DFT results

Crystal	Space group	System	Theory	Result
HfNi$_2$Cu	I4/mmm, #139	Zr$_{\mathrm{Hf}}$, 1-in-8 replacement	PET-MAD-S 1.6 (machine-learned potential)	substitution energy 0.27 eV
PtCoO2	R-3m	-	rev-vdW-DF2	density of states within about 0.4 eV of the Fermi level 0.286 states/eV per atom
Rb$_2$SrSnTe$_4$ (001)	I$\bar{4}$2m, #121	thickness t = 11.9 Å	HSE06 hybrid DFT	electron affinity 3.86 eV
Np$_2$NSb (11$\bar{2}$0)	R$\bar{3}$m, #166	thickness t = 8.3 Å	GGA-PBEsol	theoretical band gap 0.00 eV
FePt$_4$Ni$_4$	I4/mmm, #139	-	EAM (force field)	shear modulus (Hill average) 54.70 GPa; Young's modulus (Hill average) 150.5 GPa; elastic constant C11 299.1 GPa; elastic constant C12 123.1 GPa; elastic constant C13 178.2 GPa; elastic constant C33 254.2 GPa
GaAl2AsSb2	I-4m2	(100) surface, 10.6 Å film	r2SCAN meta-GGA	ionization energy 4.96 eV
NaCdPS4	I-4	(100) surface, 12.8 Å film	HSEsol	ionization energy 6.77 eV
La2BiTe	R-3m	-	MS-PBEl	density of states within about 0.4 eV of the Fermi level 0.467 states/eV per atom
SrNiGe3	I4mm	neutral Sr vacancy, 25-atom cell	HISS	density of states within about 0.4 eV of the Fermi level 0.288 states/eV per atom
Fe$_3$Ni$_4$ (110)	Immm, #71	thickness t = 10.1 Å	DFT-LDA	theoretical band gap 0.00 eV
β-SeO$_2$	-	Fe$_{\mathrm{Se}}$ (site 2 of 2), 1-in-8 replacement	GW (G0W0 from r2SCAN)	theoretical widest gap near the Fermi level 3.150 eV; theoretical gap between filled and empty levels 3.150 eV
TaTi$_2$O$_6$ (11$\bar{2}$0)	P$\bar{3}$1m, #162	thickness t = 5.0 Å	r2SCAN meta-GGA	electron affinity 4.10 eV